Computed values

Crystal  Symmetry  Method  Crystal density [g/cc]  Decomposition energy (negative if stable) [meV/atom]  Cohesive energy E_c [eV/atom]  DOS at the Fermi level [per eV per atom]
Co8Ge  R-3  r2SCAN  8.93  33  4.62  0.88